Relaxed structures from a DFT study of interstitial H near the interface of SiO2 on Si(001) (model 2)

They can include metastable forms and reference structures, such as a clean host or a free molecule. Learned potentials proposed many of the starting structures, and made any amorphous part.

A periodic cell (H7O84Si167, net moment 1 μB), relaxed in r2SCAN:
258
Lattice="12.1738 0 0 0 12.1738 0 0.0833 -0.0539 29.9199" pbc="T T T"
H 12.129 8.184 0.057
Si 9.073 6.954 0.203
Si 7.027 10.749 0.536
Si 4.112 5.249 0.672
O 7.855 7.937 0.658
Si 0.938 0.408 0.813
O 8.608 5.579 0.922
H 3.528 1.234 1.117
Si 10.062 3.01 1.081
O 3.863 6.8 1.058
Si 11.167 7.758 1.089
O 2.047 11.423 1.142
Si 4.914 1.762 1.22
Si 0.025 4.099 1.218
Si 10.911 11.645 1.253
Si 7.317 8.844 1.935
O 2.987 9.102 1.884
Si 6.148 0.054 2.211
Si 8.736 4.593 2.225
Si 1.135 2.336 2.294
Si 4.738 3.759 2.373
Si 3.54 7.652 2.414
Si 9.922 1.152 2.474
Si 12.055 6.07 2.462
Si 10.993 9.658 2.462
Si 2.514 10.566 2.454
Si 6.742 4.276 3.531
Si 5.589 8.002 3.503
Si 7.931 0.663 3.631
Si 9.031 9.191 3.618
Si 4.354 11.498 3.613
Si 2.956 3.006 3.678
Si 1.796 6.678 3.703
Si 10.273 5.461 3.817
Si 0.636 10.225 3.825
Si 11.647 1.814 3.869
Si 6.131 6.129 4.894
Si 3.678 1.165 4.973
Si 7.311 2.479 4.986
Si 2.392 4.84 5.048
Si 9.639 7.353 5.042
Si 4.938 9.715 5.014
Si 8.49 10.996 5.016
Si 0.048 12.109 5.125
Si 10.973 3.657 5.154
Si 1.22 8.433 5.167
Si 5.489 1.831 6.345
Si 4.292 5.482 6.304
Si 1.894 0.567 6.414
Si 9.113 3.036 6.422
Si 7.857 6.708 6.404
Si 11.5 7.891 6.433
Si 3.102 9.097 6.402
Si 6.702 10.363 6.404
Si 10.335 11.543 6.4
Si 0.617 4.273 6.483
Si 6.091 0.015 7.739
Si 4.885 3.66 7.709
Si 3.679 7.273 7.74
Si 9.738 1.196 7.759
Si 1.251 2.401 7.768
Si 8.502 4.876 7.761
Si 12.143 6.091 7.815
Si 7.281 8.536 7.768
Si 10.937 9.734 7.781
Si 2.483 10.926 7.772
Si 7.919 0.585 9.108
Si 11.584 1.782 9.115
Si 3.072 3.04 9.108
Si 6.688 4.25 9.12
Si 1.834 6.716 9.119
Si 5.463 7.92 9.127
Si 9.11 9.128 9.128
Si 0.622 10.342 9.112
Si 4.286 11.579 9.126
Si 10.32 5.464 9.152
Si 2.449 4.872 10.45
Si 3.659 1.214 10.501
Si 7.286 2.389 10.461
Si 10.944 3.601 10.462
Si 6.097 6.1 10.467
Si 9.728 7.321 10.486
Si 1.23 8.544 10.497
Si 4.871 9.759 10.487
Si 8.528 10.955 10.498
Si 12.194 12.143 10.514
Si 9.114 2.96 11.808
Si 0.609 4.251 11.778
Si 4.278 5.482 11.813
Si 7.907 6.731 11.84
Si 11.549 7.954 11.841
Si 6.696 10.365 11.842
Si 1.843 0.587 11.891
Si 5.485 1.792 11.867
Si 3.046 9.192 11.862
Si 10.366 11.519 11.882
Si 8.499 4.826 13.076
Si 12.143 6.081 13.098
Si 3.693 7.337 13.134
Si 9.708 1.153 13.228
Si 1.223 2.464 13.174
Si 4.907 3.657 13.177
Si 7.355 8.593 13.214
Si 10.98 9.728 13.321
Si 2.431 10.956 13.34
Si 6.029 12.122 13.261
Si 10.287 5.448 14.404
Si 1.81 6.741 14.371
Si 11.562 1.838 14.503
Si 3.085 3.04 14.507
Si 6.75 4.267 14.527
Si 5.522 7.952 14.506
Si 7.865 0.5 14.597
Si 9.142 9.145 14.698
Si 4.263 11.5 14.75
Si 0.602 10.367 14.751
Si 2.552 4.985 15.691
Si 7.382 2.423 15.84
Si 6.364 6.199 15.816
Si 10.87 3.732 15.928
Si 9.429 7.09 15.857
Si 1.173 8.369 15.95
Si 12.143 0.155 16.022
Si 3.656 1.277 15.969
Si 4.859 9.563 16.107
Si 8.479 10.949 16.144
O 7.886 6.647 16.42
Si 0.631 4.534 16.98
H 10.079 4.638 16.966
Si 4.229 6.029 17.037
Si 11.52 7.316 17.113
Si 5.557 1.976 17.202
Si 9.276 2.455 17.243
Si 10.1 0.186 17.258
Si 3.213 8.222 17.281
Si 1.78 0.925 17.353
Si 6.743 9.942 17.536
O 0.078 5.947 17.65
O 5.301 3.319 18.084
H 2.143 11.97 18.247
O 6.052 0.848 18.258
Si 1.448 3.014 18.524
O 11.319 8.184 18.466
O 9.018 3.16 18.719
Si 4.262 4.393 18.71
O 3 8.541 18.884
Si 6.034 11.599 19.015
O 2.883 3.603 19.061
Si 7.288 8.361 19.326
O 9.812 10.15 19.281
O 8.836 7.789 19.373
Si 10.471 11.62 19.433
O 6.245 7.106 19.473
Si 10.22 8.622 19.542
O 4.538 11.382 19.615
O 0.449 2.918 19.801
O 12.047 11.618 19.87
O 4.882 4.922 20.108
Si 8.853 3.137 20.334
O 7.085 11.667 20.251
Si 2.941 8.332 20.491
Si 5.379 6.361 20.645
H 7.098 9.168 20.552
O 9.657 0.111 20.668
O 7.849 1.945 20.749
O 2.32 0.012 20.792
O 1.443 7.916 20.932
O 10.301 2.897 21.005
O 8.207 4.477 20.985
O 4.067 7.261 20.978
O 10.958 8.584 20.967
Si 3.659 11.274 20.965
Si 8.116 0.392 21.1
Si 11.886 2.726 21.218
O 3.26 9.735 21.212
Si 0.747 12.066 21.175
Si 12.2 7.867 21.714
O 0.148 1.27 21.763
O 11.757 6.318 21.785
O 6.315 6.028 21.933
O 4.556 11.741 22.217
O 0.15 3.802 22.326
Si 7.32 4.804 22.318
O 0.667 10.939 22.304
H 7.947 0.121 22.529
O 6.527 3.464 22.784
Si 12.031 5.25 22.953
O 0.101 8.59 23.174
O 8.252 5.229 23.58
Si 12.222 10.166 23.563
O 1.167 5.769 23.723
Si 4.592 0.01 23.766
O 4.949 1.578 23.773
O 10.713 10.722 23.786
O 10.823 5.289 24.009
Si 6.096 2.647 24.114
O 3.134 11.895 24.41
Si 9.431 4.785 24.607
O 5.709 11.392 24.61
O 9.55 3.17 24.72
O 7.333 1.846 24.807
O 8.206 10.627 24.77
O 6.317 8.872 24.948
O 0.965 10.448 24.875
O 3.243 5.205 25.038
O 5.616 6.338 24.97
Si 9.727 11.085 25.019
O 5.489 3.722 25.147
O 9.665 0.529 25.214
Si 1.658 5.393 25.2
Si 6.723 10.386 25.341
Si 8.834 1.907 25.427
Si 4.748 5.09 25.529
Si 2.385 10.956 25.484
O 0.975 3.97 25.616
Si 6.053 7.596 25.886
O 3.324 9.697 25.877
O 9.21 5.452 26.07
O 1.281 6.616 26.198
O 10.309 10.177 26.222
O 2.916 2.441 26.564
O 7.392 7.249 26.722
O 0.452 1.548 26.818
Si 1.381 2.901 26.773
O 4.866 7.906 26.939
O 2.144 11.739 26.875
O 8.763 2.22 27.01
O 6.665 10.54 26.972
O 4.731 5.173 27.145
H 3.628 2.647 27.179
Si 8.288 6.024 27.272
Si 3.736 8.994 27.286
O 12.018 8.497 27.496
Si 1.095 7.428 27.589
Si 11.127 9.869 27.57
Si 0.904 0.222 27.669
O 7.313 4.817 27.766
O 2.428 8.296 27.928
O 12.004 11.204 27.856
O 5.438 2.923 28.088
O 1.149 3.685 28.151
Si 5.78 4.514 28.167
O 5.505 0.297 28.262
O 4.415 10.058 28.317
Si 5.831 10.869 28.352
O 9.285 0.148 28.488
Si 8.877 1.717 28.526
O 9.165 6.593 28.516
O 0.926 6.276 28.734
O 10.001 9.781 28.759
Si 5.867 1.675 29.043
O 1.282 0.736 29.162
O 7.462 1.817 29.296
Si 1.318 4.785 29.3
O 9.881 2.647 29.389
O 5.507 5.126 29.629
Si 9.392 11.091 29.579
O 2.891 4.719 29.75

A periodic cell (H7O84Si167, net moment 1 μB), relaxed in r2SCAN:
258
Lattice="12.1738 0 0 0 12.1738 0 0.0833 -0.0539 29.9199" pbc="T T T"
H 12.114 8.179 0.058
Si 9.065 6.947 0.213
Si 7.021 10.743 0.538
Si 4.108 5.243 0.671
O 7.846 7.929 0.665
Si 0.934 0.4 0.809
O 8.601 5.571 0.929
H 3.526 1.227 1.113
Si 10.06 3.003 1.089
O 3.859 6.793 1.059
Si 11.16 7.751 1.096
O 2.042 11.415 1.141
Si 4.911 1.756 1.218
Si 0.023 4.093 1.219
Si 10.906 11.636 1.252
Si 7.31 8.838 1.941
O 2.983 9.093 1.886
Si 6.143 0.048 2.212
Si 8.732 4.584 2.232
Si 1.132 2.327 2.293
Si 4.734 3.752 2.373
Si 3.537 7.643 2.417
Si 9.918 1.143 2.478
Si 12.052 6.062 2.465
Si 10.989 9.652 2.466
Si 2.51 10.558 2.454
Si 6.737 4.265 3.536
Si 5.584 7.992 3.509
Si 7.927 0.654 3.635
Si 9.027 9.182 3.622
Si 4.349 11.489 3.616
Si 2.953 2.996 3.68
Si 1.793 6.668 3.707
Si 10.27 5.451 3.822
Si 0.633 10.215 3.828
Si 11.645 1.804 3.871
Si 6.127 6.118 4.9
Si 3.674 1.155 4.978
Si 7.306 2.469 4.991
Si 9.635 7.342 5.046
Si 4.934 9.706 5.018
Si 8.486 10.986 5.019
Si 2.389 4.829 5.053
Si 0.046 12.099 5.128
Si 10.97 3.646 5.157
Si 1.218 8.422 5.17
Si 4.288 5.468 6.312
Si 1.89 0.554 6.419
Si 5.484 1.82 6.353
Si 9.11 3.024 6.426
Si 7.854 6.695 6.408
Si 11.497 7.878 6.436
Si 3.099 9.083 6.407
Si 6.699 10.35 6.408
Si 10.333 11.53 6.402
Si 0.615 4.26 6.488
Si 6.091 0.002 7.744
Si 4.88 3.647 7.721
Si 9.739 1.182 7.76
Si 1.248 2.389 7.774
Si 8.499 4.863 7.767
Si 12.14 6.078 7.821
Si 3.676 7.26 7.75
Si 7.276 8.522 7.774
Si 10.934 9.719 7.783
Si 2.477 10.91 7.776
Si 7.924 0.57 9.109
Si 11.582 1.766 9.12
Si 3.065 3.025 9.122
Si 6.688 4.236 9.128
Si 1.83 6.701 9.128
Si 5.462 7.905 9.138
Si 9.107 9.111 9.131
Si 0.616 10.322 9.119
Si 4.283 11.563 9.124
Si 10.318 5.448 9.159
Si 3.661 1.191 10.503
Si 7.297 2.373 10.464
Si 10.944 3.585 10.469
Si 2.439 4.86 10.466
Si 6.097 6.085 10.481
Si 9.725 7.305 10.493
Si 1.22 8.524 10.511
Si 4.861 9.748 10.492
Si 8.527 10.938 10.499
Si 12.193 12.124 10.516
Si 9.12 2.941 11.821
Si 0.599 4.23 11.799
Si 4.273 5.467 11.823
Si 6.687 10.361 11.838
Si 1.849 0.556 11.891
Si 5.495 1.772 11.86
Si 7.912 6.712 11.854
Si 11.541 7.926 11.861
Si 3.037 9.178 11.872
Si 10.366 11.498 11.883
Si 8.507 4.806 13.097
Si 12.116 6.052 13.135
Si 3.678 7.324 13.143
Si 9.725 1.129 13.234
Si 1.241 2.429 13.167
Si 4.918 3.632 13.166
Si 7.335 8.588 13.205
Si 10.979 9.711 13.329
Si 6.036 12.116 13.27
Si 2.418 10.931 13.363
Si 1.795 6.709 14.381
Si 11.597 1.803 14.507
Si 3.103 3.013 14.495
Si 6.745 4.251 14.527
Si 10.272 5.409 14.479
Si 5.509 7.948 14.508
Si 7.874 0.507 14.607
Si 9.111 9.162 14.681
Si 0.591 10.322 14.792
Si 4.261 11.499 14.752
Si 2.582 4.961 15.67
Si 10.98 3.628 15.846
Si 6.338 6.186 15.81
Si 9.365 7.105 15.825
Si 7.417 2.436 15.857
Si 3.667 1.272 15.983
Si 1.146 8.294 15.985
Si 12.148 0.124 16.059
Si 4.85 9.566 16.106
Si 8.479 10.966 16.164
O 7.848 6.652 16.425
Si 0.751 4.294 16.91
Si 4.225 6.013 17.039
Si 11.315 7.551 17.144
Si 5.578 1.991 17.199
Si 9.356 2.586 17.225
Si 10.095 0.226 17.295
Si 3.215 8.206 17.275
Si 1.823 0.812 17.396
Si 6.725 9.968 17.548
O 5.341 3.341 18.082
O 11.025 8.88 18.066
O 11.54 6.313 18.232
H 2.213 11.774 18.17
O 6.036 0.858 18.26
Si 1.509 2.894 18.544
O 9.106 3.367 18.67
Si 4.274 4.381 18.717
H 0.089 6.388 18.866
O 3.024 8.54 18.879
Si 6.038 11.627 19.043
O 2.924 3.54 19.069
O 8.855 7.884 19.299
Si 7.281 8.378 19.304
Si 10.169 8.827 19.438
O 6.306 7.07 19.461
Si 10.402 11.737 19.52
O 4.542 11.386 19.637
O 9.632 10.316 19.657
O 0.471 2.908 19.795
O 11.995 11.686 19.899
O 4.869 4.942 20.115
Si 8.886 3.281 20.276
O 7.083 11.771 20.282
Si 2.985 8.337 20.485
H 7.064 9.164 20.543
O 7.812 2.11 20.58
Si 5.417 6.367 20.642
O 9.647 0.373 20.702
O 11.148 8.504 20.656
O 2.304 0.056 20.775
O 1.522 7.794 20.915
O 10.312 3.008 20.99
O 8.244 4.589 20.994
O 4.152 7.326 20.978
Si 3.63 11.295 20.963
Si 8.077 0.595 21.07
Si 11.889 2.768 21.211
O 3.191 9.762 21.198
Si 0.733 12.122 21.18
Si 0.064 7.841 21.623
O 0.131 1.316 21.786
O 11.738 6.317 21.771
O 6.31 6.033 21.956
O 4.522 11.739 22.225
O 0.185 3.832 22.318
Si 7.342 4.83 22.332
O 0.675 10.993 22.306
H 7.881 0.423 22.511
O 6.584 3.457 22.777
Si 12.031 5.268 22.953
O 12.231 8.623 23.049
Si 12.216 10.177 23.525
O 8.248 5.255 23.612
O 1.154 5.808 23.729
Si 4.583 0.018 23.77
O 4.963 1.582 23.754
O 10.71 10.726 23.774
O 10.822 5.291 24.006
Si 6.111 2.652 24.104
O 3.126 11.908 24.422
Si 9.434 4.791 24.62
O 5.7 11.396 24.609
O 9.547 3.174 24.718
O 7.329 1.852 24.831
O 0.973 10.401 24.839
O 8.201 10.643 24.756
O 6.321 8.878 24.948
O 3.239 5.221 25.024
O 5.614 6.349 24.966
Si 9.725 11.089 25.01
O 5.482 3.736 25.114
O 9.669 0.533 25.212
Si 1.655 5.408 25.198
Si 6.721 10.394 25.336
Si 8.838 1.911 25.432
Si 4.745 5.099 25.514
Si 2.374 10.942 25.471
O 0.981 3.977 25.606
Si 6.058 7.602 25.885
O 3.324 9.694 25.87
O 9.227 5.451 26.088
O 1.28 6.621 26.206
O 10.303 10.171 26.209
O 2.91 2.433 26.569
O 7.398 7.249 26.716
O 0.448 1.556 26.814
Si 1.378 2.907 26.767
O 4.872 7.911 26.941
O 2.111 11.719 26.86
O 8.781 2.225 27.015
O 6.669 10.546 26.968
O 4.726 5.169 27.131
H 3.628 2.664 27.169
Si 8.288 6.024 27.276
Si 3.737 8.997 27.283
O 12.019 8.507 27.498
Si 1.094 7.436 27.596
Si 11.115 9.871 27.565
Si 0.888 0.223 27.662
O 7.306 4.817 27.758
O 2.43 8.301 27.929
O 11.975 11.217 27.85
O 5.43 2.922 28.081
O 1.141 3.697 28.142
Si 5.773 4.514 28.159
O 5.51 0.3 28.26
O 4.414 10.066 28.309
Si 5.834 10.872 28.349
O 9.27 0.145 28.493
Si 8.877 1.717 28.531
O 9.157 6.589 28.526
O 0.926 6.283 28.741
O 9.987 9.778 28.75
Si 5.864 1.679 29.041
O 1.276 0.727 29.156
O 7.458 1.831 29.292
Si 1.313 4.787 29.301
O 9.884 2.639 29.396
O 5.498 5.125 29.621
Si 9.383 11.086 29.58
O 2.886 4.714 29.749

A periodic cell (H7O84Si167, charge +1), relaxed in r2SCAN:
258
Lattice="12.1738 0 0 0 12.1738 0 0.0833 -0.0539 29.9199" pbc="T T T"
H 12.122 8.178 0.057
Si 9.066 6.954 0.216
Si 7.028 10.752 0.54
Si 4.1 5.248 0.669
O 7.849 7.941 0.663
Si 0.933 0.41 0.817
O 8.595 5.584 0.939
H 3.527 1.231 1.117
Si 10.057 3.011 1.09
O 3.852 6.799 1.058
Si 11.162 7.757 1.093
O 2.042 11.424 1.144
Si 4.912 1.762 1.218
Si 0.019 4.099 1.22
Si 10.907 11.646 1.257
Si 7.312 8.847 1.94
O 2.981 9.101 1.888
Si 6.146 0.056 2.212
Si 8.729 4.59 2.233
Si 1.13 2.336 2.296
Si 4.732 3.759 2.37
Si 3.534 7.65 2.414
Si 9.917 1.151 2.481
Si 12.05 6.069 2.465
Si 10.99 9.658 2.464
Si 2.51 10.566 2.454
Si 6.733 4.271 3.535
Si 5.583 8 3.503
Si 7.927 0.662 3.635
Si 9.028 9.189 3.619
Si 4.351 11.497 3.613
Si 2.953 3.004 3.678
Si 1.791 6.676 3.704
Si 10.269 5.458 3.821
Si 0.632 10.224 3.827
Si 11.643 1.813 3.873
Si 6.124 6.125 4.894
Si 3.673 1.163 4.973
Si 7.303 2.477 4.991
Si 2.387 4.837 5.049
Si 9.633 7.35 5.042
Si 4.934 9.713 5.013
Si 8.487 10.994 5.016
Si 0.044 12.107 5.127
Si 10.967 3.655 5.157
Si 1.216 8.43 5.165
Si 5.481 1.828 6.349
Si 4.286 5.479 6.306
Si 1.89 0.564 6.415
Si 9.107 3.035 6.425
Si 7.85 6.703 6.402
Si 11.495 7.887 6.429
Si 3.097 9.094 6.398
Si 6.699 10.358 6.402
Si 10.331 11.54 6.4
Si 0.613 4.271 6.484
Si 6.089 0.009 7.737
Si 4.877 3.659 7.714
Si 3.671 7.271 7.74
Si 9.734 1.194 7.759
Si 1.246 2.399 7.768
Si 8.494 4.874 7.764
Si 12.136 6.089 7.815
Si 7.272 8.528 7.765
Si 10.932 9.728 7.776
Si 2.479 10.919 7.769
Si 7.916 0.583 9.105
Si 11.581 1.778 9.114
Si 3.063 3.038 9.113
Si 6.681 4.25 9.124
Si 1.826 6.715 9.119
Si 5.453 7.917 9.126
Si 9.103 9.118 9.118
Si 0.617 10.332 9.108
Si 4.286 11.568 9.12
Si 10.313 5.462 9.153
Si 3.665 1.203 10.487
Si 7.286 2.388 10.461
Si 10.94 3.598 10.461
Si 2.436 4.874 10.454
Si 6.084 6.102 10.47
Si 9.72 7.318 10.487
Si 1.22 8.537 10.503
Si 4.861 9.752 10.492
Si 8.52 10.942 10.481
Si 12.192 12.132 10.504
Si 9.114 2.958 11.81
Si 0.597 4.249 11.786
Si 4.262 5.481 11.818
Si 7.894 6.741 11.838
Si 6.691 10.368 11.834
Si 1.858 0.561 11.867
Si 5.483 1.787 11.861
Si 11.54 7.945 11.851
Si 3.034 9.181 11.872
Si 10.359 11.496 11.857
Si 1.244 2.435 13.131
Si 8.474 4.831 13.064
Si 12.117 6.072 13.123
Si 9.706 1.12 13.198
Si 4.902 3.651 13.168
Si 3.678 7.33 13.151
Si 7.343 8.607 13.216
Si 10.97 9.724 13.323
Si 6.036 12.124 13.257
Si 2.429 10.948 13.35
Si 11.596 1.778 14.435
Si 10.235 5.461 14.427
Si 1.783 6.739 14.398
Si 3.083 3.011 14.492
Si 6.734 4.271 14.521
Si 5.512 7.967 14.512
Si 7.872 0.508 14.594
Si 9.123 9.179 14.707
Si 4.275 11.49 14.745
Si 0.594 10.35 14.764
Si 10.88 3.592 15.697
Si 2.612 4.97 15.681
Si 7.406 2.443 15.828
Si 6.358 6.21 15.802
Si 9.387 7.129 15.867
Si 12.119 0.138 16.033
Si 3.701 1.273 15.967
Si 1.15 8.365 15.993
Si 4.86 9.571 16.127
Si 8.475 10.989 16.173
O 7.863 6.658 16.441
Si 0.545 4.587 16.677
Si 4.243 6.061 17.033
Si 11.463 7.311 17.13
Si 5.603 1.987 17.201
Si 9.331 2.604 17.192
Si 10.082 0.279 17.284
Si 1.854 0.739 17.334
Si 3.205 8.238 17.307
O 12.131 5.846 17.513
Si 6.737 9.959 17.567
H 0.669 3.486 17.814
O 5.368 3.342 18.078
H 2.218 11.745 18.171
O 6.058 0.855 18.263
O 9.115 3.4 18.631
O 11.325 7.976 18.593
Si 1.644 2.649 18.739
Si 4.317 4.416 18.668
O 2.922 3.59 18.922
O 3.001 8.516 18.915
Si 6.011 11.616 19.039
O 9.979 10.133 19.148
Si 7.258 8.386 19.372
Si 10.49 11.639 19.436
O 6.244 7.1 19.487
O 8.815 7.86 19.468
Si 10.246 8.614 19.592
O 4.502 11.433 19.623
O 12.062 11.718 19.884
O 0.702 2.772 20.014
O 4.839 4.934 20.101
Si 8.939 3.191 20.237
O 7.042 11.69 20.29
O 7.939 1.954 20.49
Si 2.946 8.332 20.53
H 7 9.189 20.589
O 9.63 -0.01 20.705
Si 5.38 6.354 20.664
O 2.307 0.047 20.84
O 10.393 2.823 20.842
O 8.316 4.468 21.014
O 4.086 7.273 21.018
O 1.451 7.913 20.976
O 10.972 8.634 21.023
Si 3.65 11.296 20.991
Si 8.112 0.448 21.056
O 3.258 9.753 21.212
Si 0.736 12.055 21.24
Si 11.914 2.66 21.321
O 11.745 6.32 21.794
Si 12.203 7.87 21.757
O 0.106 1.209 21.924
O 6.338 5.967 21.915
O 4.559 11.748 22.233
Si 7.369 4.767 22.318
O 0.67 10.856 22.284
O 0.065 3.791 22.394
H 7.911 0.365 22.502
O 6.606 3.394 22.74
Si 12.007 5.27 22.986
O 0.103 8.56 23.23
O 8.249 5.218 23.601
Si 12.224 10.145 23.589
O 1.168 5.764 23.719
Si 4.601 0.017 23.786
O 4.97 1.583 23.775
O 10.724 10.722 23.789
O 10.81 5.341 24.047
Si 6.134 2.638 24.102
O 3.14 11.909 24.42
Si 9.43 4.79 24.636
O 5.715 11.397 24.625
O 9.573 3.174 24.716
O 7.357 1.843 24.822
O 8.213 10.651 24.769
O 0.976 10.464 24.881
O 3.256 5.196 25.005
O 5.614 6.361 24.953
O 6.336 8.881 24.957
Si 9.739 11.09 25.025
O 5.531 3.755 25.087
O 9.695 0.535 25.215
Si 1.674 5.39 25.196
Si 8.862 1.911 25.435
Si 6.736 10.394 25.353
Si 4.762 5.099 25.501
Si 2.395 10.966 25.499
O 0.986 3.969 25.609
Si 6.057 7.604 25.888
O 3.331 9.704 25.881
O 9.203 5.44 26.098
O 1.305 6.614 26.195
O 10.313 10.173 26.223
O 2.923 2.453 26.563
O 7.388 7.241 26.729
O 0.458 1.547 26.814
Si 1.385 2.901 26.772
O 4.867 7.907 26.938
O 2.154 11.745 26.889
O 8.793 2.23 27.014
O 6.679 10.544 26.983
O 4.739 5.165 27.117
H 3.629 2.64 27.191
Si 8.279 6.02 27.293
Si 3.74 8.995 27.291
O 12.024 8.495 27.489
Si 1.101 7.427 27.586
Si 11.132 9.866 27.572
Si 0.905 0.224 27.673
O 7.308 4.809 27.781
O 2.431 8.297 27.931
O 12.008 11.203 27.854
O 5.425 2.919 28.082
O 1.138 3.685 28.148
Si 5.77 4.51 28.161
O 5.502 0.296 28.264
O 4.422 10.055 28.322
Si 5.835 10.87 28.359
O 9.284 0.148 28.489
Si 8.882 1.718 28.53
O 9.158 6.591 28.531
O 0.922 6.275 28.73
O 10.006 9.78 28.761
Si 5.864 1.675 29.04
O 1.273 0.743 29.167
O 7.46 1.822 29.284
Si 1.308 4.784 29.298
O 9.881 2.644 29.4
O 5.487 5.128 29.617
Si 9.393 11.09 29.579
O 2.879 4.714 29.752
